Simulation summary

cubic MgPt4Sn7 (P-43m) / r2SCAN / shear modulus: 36 GPa / Young's modulus: 96 GPa
trigonal Co2Ga3Ni (P-3m1) / r2SCAN / shear modulus: 80 GPa / Young's modulus: 209 GPa
NaTh2S3 (P-3m1) / r2SCAN / shear modulus: 27 GPa / Young's modulus: 70 GPa
tetragonal ordered LiAg2Mg1.5Cd1.5F9 (P4/mbm) / r²SCAN+rVV10 / shear modulus: 36 GPa / Young's modulus: 95 GPa
tetragonal K2Te14Zn13 (P-4m2) / r2SCAN / shear modulus: 23 GPa / Young's modulus: 57 GPa
orthorhombic K2NiTe2 (Immm) / r²SCAN+rVV10 / shear modulus: 10 GPa / Young's modulus: 27 GPa
triclinic Bi4Nb10O36TcTe (P-1) / r2SCAN / shear modulus: 73 GPa / Young's modulus: 177 GPa
trigonal Bi2Cu7Sn6 (P-3m1) / r2SCAN / shear modulus: 27 GPa / Young's modulus: 73 GPa
orthorhombic F2Hf2O6W (Cmm2) / r2SCAN / shear modulus: 78 GPa / Young's modulus: 201 GPa
monoclinic CaIn16NaNi16Pr6 (C2/m) / PBEsol / shear modulus: 26 GPa / Young's modulus: 72 GPa
trigonal Ag4S6SnTi (P3) / r2SCAN / shear modulus: 20 GPa / Young's modulus: 56 GPa
tetragonal Ba4Ge19Zn4 (I-42m) / r2SCAN / shear modulus: 44 GPa / Young's modulus: 106 GPa; vs observed: Ba4Ge19Zn4 (Pm-3n): Young's modulus = 100 GPa (298 K, resonant ultrasound spectroscopy)